{"formula": "strontium-doped HfO2 in the polar Pca2_1 phase, Sr on 3.12% of cation sites with compensating V_O on 1.56% of O sites", "case": "(001) film, in-plane biaxial strain -2%, a single quasi-random Hf31SrO63 configuration", "xc": "HSE06 on r2SCAN+rVV10 geometries", "remark": "not checked against measurements", "computed VBM–CBM gap (counting any defect levels) [eV]": 5.38}
{"formula": "formerly bare TiN(100) after exchanging 5.6 N per nm² for F at 3 F per N", "case": "reaction N(surface) + 3 HF(g) → 3 F(surface) + NH3(g), cell area 0.71 nm²", "xc": "rev-vdW-DF2//r2SCAN+rVV10", "remark": "not checked against measurements; a rebuilt layer, which a real surface needn't reach", "mean energy change of the reaction on going from zero to this coverage [eV]": -3.19, "average reaction energy from 2.8 per nm² to this coverage [eV]": -3.42}
{"formula": "α-cristobalite SiO2(101) with 4.9 single silanols per nm²", "case": "etch step (*O)3ZrF + HCl(g) → (*O)2ZrClF···*OH (HCl adding across the Zr-O back bond; Zr in place of the reacting Si atom), 1.63 nm² cell", "xc": "r2SCAN+rVV10", "zero-point energy correction to the TS energy with respect to the isolated reactants [eV]": 0.02, "ΔZPE of reaction, from isolated reactants to product [eV]": 0.14}
{"formula": "gaseous triethoxoaluminium (Al(OEt)3)", "case": "C atom (bonded to 3 H and C; one of 3 alike), isolated molecule", "xc": "PBEsol ΔSCF on r2SCAN+rVV10 geometries", "remark": "its lab check passed, but lacked some of these elements", "EB(C 1s) (E_vac = 0, calibrated to one experimental line) [eV]": 290.52, "EB(C 1s) − EB(C 1s of C bonded to 4 H in gas-phase CH4) [eV]": -0.32}